Task: estimate the HSE result for RuCuGaAl [F-43m, #216].
Answer: heat of formation -0.36 eV atom⁻¹

Task: estimate the BLYP result for Sc3CoIn2 [P4/mmm, #123].
Answer: heat of formation -0.40 eV atom⁻¹

Q: What does r²SCAN give for Cs2CaMgP2 [P-4m2, #115]?
A: The heat of formation is -0.87 eV atom⁻¹.

Task: estimate the PBEsol+SOC result for AgAuIn2Te4 [Fmm2, #42] (remark: doubtful: it includes the strain energy of another functional's geometry).
Answer: heat of formation -0.14 eV atom⁻¹

Q: What does r²SCAN give for YZnAsO [P4/nmm]?
A: The heat of formation is -2.07 eV atom⁻¹.

Q: What does MACE-MPA-0 (machine-learned potential) give for Li3UO4 [I4/mmm]?
A: The heat of formation is -2.72 eV atom⁻¹.

Q: What does HSE give for Li2GeS3 (lithium metathiogermanate) [Cc, #9]?
A: The heat of formation is -1.00 eV atom⁻¹.

Q: What does GGA-PBEsol give for Y2RuTe [R-3m, #166]?
A: The heat of formation is -0.61 eV atom⁻¹.

Q: What does SCAN give for CdBiSbTe [R3m] (remark: doubtful: it includes the strain energy of another functional's geometry)?
A: The heat of formation is -0.08 eV atom⁻¹.

Q: What does HSE give for Tl2TiBr6 [C2/m]?
A: The heat of formation is -1.24 eV atom⁻¹.

Q: What does GAM give for SrReGe [P4/nmm, #129]?
A: The heat of formation is 0.23 eV atom⁻¹.

Task: estimate the TM result for Ti2AgB2 [Cmmm, #65] (remark: doubtful: it includes the strain energy of another functional's geometry).
Answer: heat of formation -0.63 eV atom⁻¹

Q: What does r2SCAN+D3(BJ) give for Te4Sb3AsSe2 [Cm, #8]?
A: The heat of formation is -0.15 eV atom⁻¹.

Q: What does r²SCAN give for Cs2NaIrF6 [Fm-3m]?
A: The heat of formation is -2.55 eV atom⁻¹.

Q: What does LDA give for ordered Zr0.5Ti0.5Cl2F [I4/mmm, #139] (remark: doubtful: it includes the strain energy of another functional's geometry)?
A: The heat of formation is -2.39 eV atom⁻¹.

Task: estimate the PET-OMat-S (machine-learned potential) result for Ni10SnSi [C2/m].
Answer: heat of formation -0.16 eV atom⁻¹

Task: estimate the PET-MAD-S 1.6+D3(BJ) (machine-learned potential) result for Rb2PdF3Br [Amm2, #38].
Answer: heat of formation -2.20 eV atom⁻¹

Q: What does r2SCAN-L give for B2Al2PSb2As [C2]?
A: The heat of formation is 0.01 eV atom⁻¹.

Q: What does GGA-PBEsol give for AgCuAl [Ama2, #40]?
A: The heat of formation is -0.13 eV atom⁻¹.

Task: estimate the r²SCAN result for NbW2Mo5 [I4/mmm].
Answer: heat of formation -0.06 eV atom⁻¹

Q: What does SevenNet-0 (machine-learned potential) give for CuGaC4N4 [P-43m]?
A: The heat of formation is 0.29 eV atom⁻¹.

Task: estimate the MS0 result for TlAlO2 [P63/mmc, #194].
Answer: heat of formation -2.09 eV atom⁻¹

Q: What does rVV10 give for β-V2O5 [P21/m]?
A: The heat of formation is -2.44 eV atom⁻¹.
Experiment gives V2O5 (Pmmn) a formation enthalpy of -373 kcal/mol, or -2.311 eV/atom (298 K).

Q: What does GGA-PBEsol give for BiCuSeTe [R-3m]?
A: The heat of formation is -0.16 eV atom⁻¹.